Calculations on hexagonal NbPdSi (P6̄2m) with vdW-DF3-opt2 yield a density of states within about 0.2 eV of the Fermi level of 0.852 states/eV per atom.
With r²SCAN, we obtain for tetragonal CuNb₂Sb₃ (P4̄m2) (-0.75% [001] uniaxial strain) a density of states within about 0.2 eV of the Fermi level of 0.530 states/eV per atom, an energy relative to the unstrained cell of 0.586 meV/atom and a uniaxial stress, positive in tension of -1.419 GPa.
With GGA-PBEsol, we obtain for rhombohedral MgLaAgAu (R3m) a density of states within about 0.2 eV of the Fermi level of 0.676 states/eV per atom, a mean Fermi velocity of 5.092 10⁵ m/s, a shear modulus (Hill average) of 25.91 GPa, a Young's modulus (Hill average) of 68.94 GPa, an elastic constant C11 of 113.2 GPa and an elastic constant C12 of 55.57 GPa.
With SCAN+rVV10, we obtain for rhombohedral Ga₄AlN₂As₃ (R3m) a density of states within about 0.2 eV of the Fermi level of 0.057 states/eV per atom.
Calculations on cubic Co₃Si (Pm3̄m) with r²SCAN yield a density of states within about 0.2 eV of the Fermi level of 0.796 states/eV per atom, a mean Fermi velocity of 3.421 10⁵ m/s, a spin polarisation near the Fermi level of -44.31 % and a largest spin moment on one atom of 1.580 μB.
Calculations on tetragonal Fr₂ZnF₅ (P4/mmm) with r2SCAN+SOC (remark: doubtful: the average over energy may be far from the value at the Fermi level itself, and can even change the other way) yield a density of states within about 0.2 eV of the Fermi level of 0.886 states/eV per atom.
With GGA-PBEsol, we obtain for cubic Sc₃Ga (Pm3̄m) a density of states within about 0.2 eV of the Fermi level of 1.554 states/eV per atom, a mean Fermi velocity of 1.969 10⁵ m/s, a shear modulus (Hill average) of 40.82 GPa, a Young's modulus (Hill average) of 102.2 GPa, an elastic constant C11 of 111.5 GPa and an elastic constant C12 of 47.17 GPa.
With HSE12s, we obtain for orthorhombic TaNi₅ (Cmmm) a density of states within about 0.2 eV of the Fermi level of 0.421 states/eV per atom.
Calculations on orthorhombic TiTaRe₂ (Pmmm) with LDA yield a density of states within about 0.2 eV of the Fermi level of 0.516 states/eV per atom and a mean Fermi velocity of 6.106 10⁵ m/s.
Calculations on Nb3RuCN2 (Imm2) with r2SCAN+SOC yield a density of states within about 0.2 eV of the Fermi level of 0.532 states/eV per atom.
Experimentally, unstrained Fe0.5Ni0.5 (alloy, Fm-3m) has an ordered moment of 2.54 μB (single crystal, for Fe, 300 K, disordered, neutron scattering). With LAK, we obtain for L10 NiFe (+1% equibiaxial strain in (110)) a density of states within about 0.2 eV of the Fermi level of 0.672 states/eV per atom, a mean Fermi velocity of 4.521 10⁵ m/s, a spin polarisation near the Fermi level of -64.27 %, a largest spin moment on one atom of 3.084 μB, an energy relative to the unstrained cell of 1.112 meV/atom and a mean in-plane stress, positive in tension of 1.439 GPa.
Calculations on tetragonal BaPt₂As (I4̄2d) (-3% [110] uniaxial strain) with r²SCAN (remark: doubtful) yield a density of states within about 0.2 eV of the Fermi level of 0.271 states/eV per atom.
Calculations on tetragonal Hf₂CrIn (P4/mmm) with OFR2 yield a density of states within about 0.2 eV of the Fermi level of 0.670 states/eV per atom and a mean Fermi velocity of 3.210 10⁵ m/s.
With rev-vdW-DF2, we obtain for tetragonal BaPdInSi₂ (I4mm) a density of states within about 0.2 eV of the Fermi level of 0.347 states/eV per atom.
With r²SCAN, we obtain for tetragonal TiNbCu₃Al₃ (P4mm) a density of states within about 0.2 eV of the Fermi level of 0.596 states/eV per atom.
With r2SCAN-L, we obtain for tetragonal TiTaGe (I4/mmm) a density of states within about 0.2 eV of the Fermi level of 0.546 states/eV per atom.
With r2SCAN+rVV10, we obtain for VPd3 (Pm-3m) (+2.4% biaxial strain in the (111) plane) (remark: not the ground state) a density of states within about 0.2 eV of the Fermi level of 1.245 states/eV per atom, a mean Fermi velocity of 2.359 10⁵ m/s, a spin polarisation near the Fermi level of 76.69 % and a largest spin moment on one atom of 1.725 μB.
Calculations on Ba2MgSb2 (P-3m1) with vdW-DF-cx yield a density of states within about 0.2 eV of the Fermi level of 0.091 states/eV per atom.
Calculations on tetragonal HfNb₃N₄ (I4/mmm) with HSE yield a density of states within about 0.2 eV of the Fermi level of 0.389 states/eV per atom.
With optB88-vdW, we obtain for hexagonal ScTa₃Zr₂ (P6̄2m) a density of states within about 0.2 eV of the Fermi level of 1.339 states/eV per atom.
With GGA-PBEsol, we obtain for trigonal YCu₂As₂ (P3̄m1) a density of states within about 0.2 eV of the Fermi level of 0.433 states/eV per atom, an elastic constant C11 of 164.6 GPa, an elastic constant C12 of 62.98 GPa, an elastic constant C13 of 78.92 GPa, an elastic constant C33 of 139.0 GPa and an elastic constant C44 of -3.51 GPa.
Calculations on hexagonal SrMgAl₄ (P6/mmm) (-2% [112̄0] uniaxial strain) with GGA-PBEsol yield a density of states within about 0.2 eV of the Fermi level of 0.491 states/eV per atom.
With HSE, we obtain for trigonal Rh₂In₃ (P3̄m1) (P = 4 GPa) a density of states within about 0.2 eV of the Fermi level of 0.508 states/eV per atom.
Calculations on orthorhombic HfTaNbC₃ (Imm2) (-1% [100] uniaxial strain) with r2SCAN+D3(BJ) yield a density of states within about 0.2 eV of the Fermi level of 0.283 states/eV per atom.